Calculations on an In atom (bonded to 6 O; 3.20 Å from the defect) at interstitial H (charge +1; as a hydroxyl; nearest metals Ga at 2.2 Å, In at 2.6 Å, In at 3.0 Å, Ga at 3.1 Å and In at 3.2 Å) in amorphous indium gallium oxide with an atomic In:Ga ratio of 3:1 with r2SCAN meta-GGA (remark: not checked against measurements; a learned potential made the glass; without the cell's charged background, about 0.2 eV higher per unit of positive charge; with the core hole its sign may differ) yield an initial-state In 1s binding-energy shift (relative to its element's mean in the defect-free film) of -0.08 eV and an initial-state In 1s binding-energy shift (relative to the same atom without the defect) of 0.06 eV. Calculations on an In atom (bonded to 6 O; 3.93 Å from the defect) at an O vacancy (charge 0; the missing O was bonded to 2 In and 1 Ga; nearest metals In at 1.6 Å, Ga at 1.8 Å, In at 2.7 Å, Ga at 3.0 Å and Ga at 3.3 Å) in amorphous indium gallium oxide with an atomic In:Ga ratio of 1:2 with r2SCAN meta-GGA (remark: not checked against measurements; a learned potential made the glass; with the core hole its sign may differ) yield an initial-state In 1s binding-energy shift (relative to its element's mean in the defect-free film) of -0.47 eV and an initial-state In 1s binding-energy shift (relative to the same atom without the defect) of 0.02 eV. With r2SCAN meta-GGA, we obtain for an In atom (bonded to 6 O; 2.97 Å from the defect) at interstitial H (charge -1; as H on metal; nearest metals In at 1.9 Å, In at 2.0 Å, Zn at 2.5 Å, Zn at 2.8 Å and In at 3.0 Å) in amorphous indium zinc oxide with an atomic In:Zn ratio of 2:1 (remark: not checked against measurements; a learned potential made the glass; usually not the lowest form at this charge; without the cell's charged background, about 0.2 eV higher per unit of positive charge; with the core hole its sign may differ) an initial-state In 1s binding-energy shift (relative to its element's mean in the defect-free film) of -0.58 eV and an initial-state In 1s binding-energy shift (relative to the same atom without the defect) of -0.23 eV. With r2SCAN meta-GGA, we obtain for an In atom (with a share of the trapped electrons; neighbours O at 2.15, 2.19, 2.25, 2.29 and 2.37 Å; nearest metal Zn at 2.88 Å; 2.88 Å from the defect) at interstitial H (charge -1; as a hydroxyl; nearest metals Zn at 2.5 Å, In at 2.7 Å, In at 2.9 Å, In at 2.9 Å and In at 3.1 Å) in amorphous indium zinc oxide with an atomic In:Zn ratio of 5:1 (remark: not checked against measurements; a learned potential made the glass; it may ionize in a larger cell; metals trap two of the electrons, and in HSE06 such forms are almost never as stable as charge +1; includes a lasting rearrangement of the glass; without the cell's charged background, about 0.2 eV higher per unit of positive charge; with the core hole its sign may differ) an initial-state In 1s binding-energy shift (relative to its element's mean in the defect-free film) of 0.32 eV and an initial-state In 1s binding-energy shift (relative to the same atom without the defect) of 0.19 eV. Calculations on an In atom (bonded to 4 O; 3.51 Å from the defect) at interstitial H (charge -1; as a hydroxyl; nearest metals Zn at 2.4 Å, Ga at 2.5 Å, Ga at 2.5 Å, Ga at 2.6 Å and Zn at 3.3 Å) in amorphous In-Ga-Zn oxide (In:Ga:Zn = 2:1:3) with r2SCAN meta-GGA (remark: not checked against measurements; a learned potential made the glass; metals trap two of the electrons, and in HSE06 such forms are almost never as stable as charge +1; includes a lasting rearrangement of the glass; without the cell's charged background, about 0.2 eV higher per unit of positive charge; with the core hole its sign may differ) yield an initial-state In 1s binding-energy shift (relative to its element's mean in the defect-free film) of 0.65 eV and an initial-state In 1s binding-energy shift (relative to the same atom without the defect) of 0.11 eV. With r2SCAN meta-GGA, we obtain for an In atom (bonded to 5 O; 3.76 Å from the defect) at interstitial H (charge +1; as a hydroxyl; nearest metals In at 2.4 Å, In at 2.4 Å, Ga at 2.4 Å, Zn at 2.6 Å and Zn at 3.2 Å) in a-InGaZnO (In:Ga:Zn = 3:1:2) (remark: not checked against measurements; a learned potential made the glass; without the cell's charged background, about 0.2 eV higher per unit of positive charge; with the core hole its sign may differ) an initial-state In 1s binding-energy shift (relative to its element's mean in the defect-free film) of 0.22 eV and an initial-state In 1s binding-energy shift (relative to the same atom without the defect) of 0.05 eV. With r2SCAN meta-GGA, we obtain for an In atom (bonded to 5 O; 3.99 Å from the defect) at an O vacancy (charge 0; the missing O was bonded to 2 In and 2 Zn; nearest metals In at 1.7 Å, Zn at 1.7 Å, In at 2.4 Å, Zn at 2.7 Å and Zn at 3.1 Å) in a-InGaZnO (In:Ga:Zn = 5:1:6) (remark: not checked against measurements; a learned potential made the glass; with the core hole its sign may differ) an initial-state In 1s binding-energy shift (relative to its element's mean in the defect-free film) of -0.07 eV and an initial-state In 1s binding-energy shift (relative to the same atom without the defect) of -0.18 eV. Calculations on an In atom (bonded to 6 O; 2.92 Å from the defect) at interstitial H (charge +1; as a hydroxyl; nearest metals Ga at 2.4 Å, Ga at 2.7 Å, In at 2.8 Å, In at 2.8 Å and In at 2.8 Å) in amorphous In-Ga oxide (In:Ga = 1:1) with r2SCAN meta-GGA (remark: not checked against measurements; a learned potential made the glass; without the cell's charged background, about 0.2 eV higher per unit of positive charge; with the core hole its sign may differ) yield an initial-state In 1s binding-energy shift (relative to its element's mean in the defect-free film) of 0.29 eV and an initial-state In 1s binding-energy shift (relative to the same atom without the defect) of 0.28 eV.